Q: What does SevenNet-0 (machine-learned potential) give for Cl3CsCu (C2221) (-0.5% (001) biaxial strain)?
A: The E_strain is 0.120 meV/atom and the ⟨σ∥⟩ (tension positive) is -0.134 GPa.

Task: estimate the MACE-MPA-0 (machine-learned potential) result for CsH2O4Sb (P21) (-2.25% (001) biaxial strain, out-of-plane dimension fixed).
Answer: E_strain 3.085 meV/atom and ⟨σ∥⟩ (tension positive) -1.248 GPa

Q: What does PET-OMat-S (machine-learned potential) give for AlAsInP (R3m) (+3% (0001) biaxial strain)?
A: The E_strain is 17.32 meV/atom and the ⟨σ∥⟩ (tension positive) is 3.550 GPa.

Task: estimate the GGA-PBEsol result for a sheet of GeSb2Se2Te2 (under an in-plane biaxial strain of +1.5%).
Answer: E_strain 3.174 meV/atom, average in-plane stress σ2D (+ tensile, − compressive) 1.659 N/m and reciprocal of the direction-averaged inverse hole effective mass 2.493 mₑ

Task: estimate the BLYP result for L11 CuPt (R-3m) (-1% (0001) biaxial strain) (remark: doubtful).
Answer: E_strain 2.631 meV/atom

Q: What does r²SCAN give for La3NbO7 (Cmcm) (-2.4% biaxial strain in the (001) plane)?
A: The E_strain is 14.92 meV/atom and the ⟨σ∥⟩ (tension positive) is -6.588 GPa.

Task: estimate the CHGNet 0.3.0 (machine-learned potential) result for a sheet of MoReS8V2 (uniaxial strain of +3% in the sheet plane, transverse to the shortest primitive vector).
Answer: E_strain 3.909 meV/atom and uniaxial stress (tension positive) 1.377 N/m

Q: What does PET-OMAD-S (machine-learned potential) give for willemite-II N4Si3 (+1.2% (111) biaxial strain)?
A: The E_strain is 4.844 meV/atom and the ⟨σ∥⟩ (tension positive) is 6.723 GPa.